r²SCAN predicts that Hf7Ge2N10 in P-3m1 has a D_calc of 11.38 g cm⁻³, an E_hull (compound itself excluded from the hull) of 185 meV per atom, an E_coh per atom of 6.71 eV/atom and a Fermi-level density of states of 0.21 per eV per atom. r²SCAN+U gives V2P2O7 in P21/c a highest magnetic moment on any atom of 2.27 μB, a saturation magnetization of 0.00 T and an E(lowest non-FM order) − E(FM) of -19 meV per magnetic atom. r²SCAN gives the Pb6ZrO8 (100) surface in P21/c a surface energy per unit area of 0.04 J/m^2. r²SCAN gives La4O4S3 in Amm2 a bulk modulus B of 85 GPa. r²SCAN gives the CoNiSi (310) surface in C2/m a surface energy per unit area of 1.83 J/m^2. r²SCAN predicts that BaRu2H6 in Fd-3m has a bulk modulus B of 99 GPa. DD-r²SCANH gives spinel-like LiCoO2 a computed band-gap energy of 4.49 eV. HSE06 gives ZnBeO2 in I-42d (temperature: 300) a κ_L along the highest-κ_L direction (BTE, HSE06, 300 K) of 27.56 W m-1 K-1, an average lattice thermal conductivity without isotope scattering at room temperature from the Boltzmann transport equation using HSE06 of 27.77 W m-1 K-1, a relative weight of the four-phonon channel in the scattering of phonons that carry heat, from HSE06-based Boltzmann transport at room temperature of 3.6 %, a phonon mean-free-path at a normalised accumulated thermal conductivity of 0.5 at room temperature (Peierls–Boltzmann equation, HSE06) of 159.8 nm, a lattice thermal conductivity κ_a at room temperature (Boltzmann transport, HSE06 hybrid functional) of 27.56 W m-1 K-1 and a HSE06-BTE κ_l ∥ b at room temperature of 27.56 W m-1 K-1. Boltzmann equation in r²SCAN predicts that wurtzite MnS has a fraction of the phonon thermal conductivity carried by interband tunneling at room temperature (r2SCAN BTE) of 0.48 % and a r2SCAN Boltzmann-equation mean phonon linewidth relative to frequency at room temperature of 1.90 %. AMSET without the carriers' screening of phonons (r²SCAN's bands fitted to HSE06's, with spin-orbit coupling) gives MgCdSb2 in P21/c (temperature: 600, bands: hse06, carriers: electrons, doping: 19) an electron mobility at 600 K (AMSET) of 127 cm2/V·s, a μ_e (AMSET, 600 K, second-best axis) of 124 cm2/V·s, a polar optical phonon (POP) fraction of intrinsic electron scattering at 600 K of 95 %, an intrinsic electron–polar-phonon scattering rate at 600 K of 49.4 per ps, an electron mobility at n = 10¹⁹ cm⁻³ and 600 K (AMSET) of 111 cm2/V·s and an electrical conductivity at an electron concentration of 10¹⁹ cm⁻³ and 600 K (AMSET) of 178 S/cm. r²SCAN+rVV10 predicts that PbSn2PoTe2 in Pnma has a total magnetic moment per atom of 0.00 μB/atom. r²SCAN+U predicts that Nb2VO4 in Pbcn has a D_calc of 6.21 g cm⁻³ and an E_hull (compound itself excluded from the hull) of 7 meV per atom. Boltzmann equation in the hybrid HSE06 predicts that NaSc5Ni4Bi4Te2 in P3m1 (temperature: 300) (remark: k-mesh untested) has a HSE06-BTE ⟨κ_l⟩ at room temperature of 3.07 W m-1 K-1, a κ_L along the lowest-κ_L direction (HSE06, 300 K) of 0.77 W m-1 K-1 and a lattice thermal conductivity anisotropy κ_max/κ_min at room temperature (HSE06) of 5.5. HSE06 predicts that RaPbGe in Pnma has a computed smallest direct band-gap energy E_g,dir of 0.78 eV. r²SCAN+rVV10 gives CaMg2Sn2 in P-3m1 a formation enthalpy of -0.32 eV/atom. r²SCAN predicts that PtSnO4 in P2/m (NM calculation) has a D_calc of 9.10 g cm⁻³ and an E_coh per atom of 4.60 eV/atom. r²SCAN gives Sm4Al2O9 in P21/c a formation enthalpy of -3.63 eV/atom. r²SCAN predicts that fcc Au has a D_calc of 18.65 g cm⁻³, an E_hull (compound itself excluded from the hull) of 2 meV per atom, an E_coh per atom of 3.42 eV/atom and a Fermi-level density of states of 0.27 per eV per atom. Measurements on it find a density of 19.28 g/cm³ (fcc, 293 K, X-ray diffraction) and a cohesive energy of 87.3 kcal/mol, or 3.79 eV per atom (0 K). r²SCAN predicts that KNaSnSi3As6 in P-1 has a formation enthalpy of -0.30 eV/atom. HSE06 predicts that Ga4Hf3Ge2O16 in C2/m has a computed band-gap energy of 4.46 eV. r²SCAN+DMFT at 600 K with a fixed double counting predicts that six-layer hexagonal BaRuO3 (double counting: fixed, bands: r2scan, kelvin: 600) has a resistivity change with the assumed scattering rate scaled by 0.1 of 25 % and a paramagnetic DMFT electronic thermal conductivity at 600 K of 5.7 W m-1 K-1. r²SCAN predicts that Hg2MoO4 in P2/c has a high-frequency dielectric constant ε_∞ of 6.13. r²SCAN gives ScNiZnAl in F-43m a total magnetic moment per atom of 0.00 μB/atom. an index that was given by hand gives alpha-ThSi2-type LaSi2 (gap: HSE06) (remark: with an index that was given by hand) a best focus (BF) difference between two pitches on the photomask of 15.5 nm, a thickness needed to block 193 nm light to OD 3 of 51 nm, an image contrast of the mask's dense lines of 92.5 %, a Re(ñ) of the film at 193 nm of 0.80 and an imaginary refractive index k of the film at 193 nm of 2.22.